DFT results

## cubic In$_2$O$_3$, Cr-on-In substitution (Cr$_{\mathrm{In}}$), 6-fold O-coordinated In site, mean distance 2.19 Å, total magnetic moment 2 μB for q = +1 and 3 μB for q = 0, metastable configuration for q = 0
DFT (r2SCAN) results
remark: from an extrapolated curve; such barriers missed their lab check, and real ones can be far lower
Marcus capture barrier (electron capture at charge +1): 0.05 eV

## β-Ga$_2$O$_3$, As-on-O substitution (As$_{\mathrm{O}}$), at the O site with 4 Ga neighbors (average distance 2.01 Å), spin moment 0 μB in the +5 charge state and 1 μB in the +4 charge state
DD-r²SCAN results
remark: it has rearranged away from the named sites; the same atoms are lower as another defect; one charge is never the lowest (negative U); an unsure charge correction; the host also self-traps holes; from an extrapolated curve; such barriers missed their lab check, and real ones can be far lower
Marcus capture barrier (hole capture at charge +4): 0.15 eV

## ordered Hf$_{0.5}$Zr$_{0.5}$O$_2$ (Pc), W-on-Hf substitution (W$_{\mathrm{Hf}}$), spin magnetic moments of 2 and 3 μB in charge states 0 and -1, respectively
DD-r²SCAN results
remark: the host also self-traps holes; from an extrapolated curve; such barriers missed their lab check, and real ones can be far lower
Marcus capture barrier (hole capture at charge -1): 2.43 eV

## monoclinic HfO$_2$ (P2$_1$/c), Se-on-O substitution (Se$_{\mathrm{O}}$), 3-fold Hf-coordinated O site, mean distance 2.08 Å, total magnetic moment 0 μB for q = +6 and 1 μB for q = +5, metastable configuration for q = +5
DFT (r2SCAN) results
remark: it has rearranged away from the named sites; one charge is never the lowest (negative U); an unsure charge correction; such barriers missed their lab check, and real ones can be far lower
Marcus capture barrier (electron capture at charge +6): 0.61 eV

## zinc blende Si$_{0.5}$Ge$_{0.5}$, Y-on-Si substitution (Y$_{\mathrm{Si}}$), ordered alloy, total magnetic moment 1 μB for q = 0 and 0 μB for q = -1
hybrid DFT (HSE06) results
remark: such barriers missed their lab check, and real ones can be far lower
Marcus capture barrier (hole capture at charge -1): 0.03 eV

## 4H-SiC, B-on-C substitution (B$_{\mathrm{C}}$), quasi-cubic C site, spin moment 1 μB in charge state 0 and 0 μB in charge state -1
DD-r²SCAN results
remark: the carrier changes its orbital on the way; such barriers missed their lab check, and real ones can be far lower
Marcus capture barrier (hole capture at charge -1): 0.08 eV

## InGaZnO$_4$ (indium gallium zinc oxide) (P2/m), W-on-In substitution (W$_{\mathrm{In}}$), cation-ordered structure, In site coordinated by 6 O, average distance 2.19 Å, total magnetic moment 0 μB for q = +3 and 1 μB for q = +2
DD-r²SCAN results
remark: such barriers missed their lab check, and real ones can be far lower
Marcus capture barrier (electron capture at charge +3): 0.03 eV
classical capture barrier from the configuration-coordinate curves (hole capture at charge +2): 0.87 eV
Marcus capture barrier (hole capture at charge +2): 0.33 eV

## diamond cubic Si (Fd-3m), Y in an interstitial position (Y$_{\mathrm{i}}$), spin magnetic moments of 2 and 3 μB in charge states +1 and 0, respectively
DFT (r2SCAN) results
remark: the spin is unsure; such barriers missed their lab check, and real ones can be far lower
Marcus capture barrier (electron capture at charge +1): 0.07 eV
Marcus capture barrier (hole capture at charge 0): 1.76 eV

## alpha-quartz SiO2 (P3221), vacancy of O, net spin 0 μB at charge +2 and 1 μB at charge +1
hybrid DFT (HSE06) results
remark: one charge is never the lowest (negative U); other motions may carry the capture; the carrier changes its orbital on the way; one vibration describes it poorly; such barriers missed their lab check, and real ones can be far lower
Marcus capture barrier (electron capture at charge +2): 0.39 eV

## α-Al$_2$O$_3$, Cr-on-Al substitution (Cr$_{\mathrm{Al}}$), spin magnetic moments of 2 and 3 μB in charge states +1 and 0, respectively
DFT (r2SCAN) results
remark: such barriers missed their lab check, and real ones can be far lower
Marcus capture barrier (hole capture at charge 0): 0.00 eV

## diamond-cubic Ge (Fd-3m), vacancy (Va$_{\mathrm{Ge}}$), spin magnetic moments of 0 and 1 μB in charge states 0 and -1, respectively
HISS results
remark: the spin is unsure; such barriers missed their lab check, and real ones can be far lower
Marcus capture barrier (electron capture at charge 0): 1.07 eV
Marcus capture barrier (hole capture at charge -1): 0.14 eV

## β-Si3N4 (P63/m), Sb on N's site, on the N site with 3 Si neighbours at a mean 1.74 Å, net spin 0 μB at charge 0 and 1 μB at charge -1
DD-r²SCAN results
remark: it has rearranged away from the named sites; one charge is never the lowest (negative U); the carrier changes its orbital on the way; such barriers missed their lab check, and real ones can be far lower
Marcus capture barrier (electron capture at charge 0): 0.00 eV

## monoclinic ZrO2 (P21/c), W on Zr's site, net spin 1 μB at charge +1 and 2 μB at charge 0
HISS results
remark: the host also self-traps holes; such barriers missed their lab check, and real ones can be far lower
Marcus capture barrier (hole capture at charge 0): 1.97 eV

## wurtzite GaN (P6$_3$mc), W-on-Ga substitution (W$_{\mathrm{Ga}}$), spin magnetic moments of 0 and 1 μB in charge states +3 and +2, respectively
DFT (r2SCAN) results
remark: such barriers missed their lab check, and real ones can be far lower
Marcus capture barrier (electron capture at charge +3): 0.24 eV
classical capture barrier from the configuration-coordinate curves (hole capture at charge +2): 0.08 eV
Marcus capture barrier (hole capture at charge +2): 0.08 eV

## hexagonal La$_2$O$_3$ (P-3m1), Mn-on-La substitution (Mn$_{\mathrm{La}}$), total magnetic moment 3 μB for q = +1 and 4 μB for q = 0, metastable configuration at q = +1
HISS results
remark: one charge is never the lowest (negative U); may be a broken-symmetry spin state; the host also self-traps holes; such barriers missed their lab check, and real ones can be far lower
Marcus capture barrier (hole capture at charge 0): 0.00 eV

## Si2N2O (Cmc21), vacancy of O, net spin 0 μB at charge +2 and 1 μB at charge +1
DD-r²SCAN results
remark: one charge is never the lowest (negative U); such barriers missed their lab check, and real ones can be far lower
Marcus capture barrier (electron capture at charge +2): 1.23 eV
classical capture barrier from the configuration-coordinate curves (hole capture at charge +1): 0.04 eV
Marcus capture barrier (hole capture at charge +1): 0.01 eV

## wurtzite AlN (P6$_3$mc), Ca-on-Al substitution (Ca$_{\mathrm{Al}}$), spin magnetic moments of 2 and 1 μB in charge states +1 and 0, respectively
DFT (r2SCAN) results
remark: from an extrapolated curve; such barriers missed their lab check, and real ones can be far lower
Marcus capture barrier (hole capture at charge 0): 0.08 eV

## zinc-blende GaAs (F-43m), vacancy of Ga, net spin 1 μB at charge -2 and 0 μB at charge -3
DD-r²SCAN results
remark: from an extrapolated curve; such barriers missed their lab check, and real ones can be far lower
Marcus capture barrier (electron capture at charge -2): 0.21 eV
Marcus capture barrier (hole capture at charge -3): 0.40 eV